Calculated properties

[HSE06] SnSiO4 (space group P63): calculated energy band gap = 5.07 eV
[HISS] C2N2Se (space group Cmce), 8 GPa: calculated energy band gap = 4.36 eV
[HSE12s] Bi2RuFeO6 (space group P4/mmm), 20 GPa: calculated energy band gap = 0.00 eV
[r²SCAN] 36H-SiC (space group P3m1), sheared by +2.25% between the [0001] and [11-20] axes: calculated energy band gap = 2.07 eV [experimental value: unstrained SiC (2H, P63mc): band gap 3.33 eV (indirect, exciton gap)]
[DD-r²SCANH] alpha-PbO2-type MgH2: calculated energy band gap = 5.75 eV
[optB88-vdW] LaBiO4 (space group C2/c), +1% uniaxial strain along [010]: calculated energy band gap = 1.14 eV
[HSE06] α-quartz GeO2 (space group P3121): calculated energy band gap = 5.54 eV [experimental value: band gap 6.6 eV (hexagonal, quartz type)]
[GGA-PBEsol] Hg3Zn2S2Te3 (space group Imm2): calculated energy band gap = 0.00 eV